DFT results

Mo1 Se4 Ta1, chlorine incorporated on the selenium sublattice (ClSe) (next to 1 Mo and 2 Ta) in a sheet, 1-in-24 replacement | MACE-MPA-0 (machine-learned potential) | substitutional energy -0.38 eV
BaNCSCl (space group P21/m), (010) surface, 9.2 Å film | GLLB-SC | calculated direct gap E_g,dir 6.421 eV
orthorhombic Nb1 Sb1 Ta2 (space group #40) | DFT-PBE | formation energy per atom -0.16 eV atom⁻¹
Bi2AsSb3Se4Te5, sheet | r2SCAN+rVV10 (remark: doubtful: it includes the strain energy of another functional's geometry) | ΔE_mix vs. isostructural 2D Bi₃Sb₃Se₄Te₅ and 2D As₃Sb₃Se₄Te₅ 9.889 meV/atom
tetragonal Ca2 O1 Se1 (space group #123) | MACE-MPA-0 (machine-learned potential) (remark: doubtful: the cell and its end members may not have kept one structure) | formation energy referenced to the Fm3̄m phases of CaSe and CaO 394.7 meV/atom
tetragonal F1 H3 Na4 (110) (space group #123), slab thickness = 7.2 Å | DFT-PBE | film thickness (nucleus to nucleus) 4.883 Å | shortest interatomic contact 2.339 Å
rock salt LiH | PBEsol0 | calculated largest E_g near the Fermi energy 4.550 eV | calculated HOMO-LUMO energy gap ΔE_HL 4.550 eV
CdZnSe2 (space group Cm), (010) surface, 8.3 Å film | DFT-PBEsol | ionization potential (IP) 5.79 eV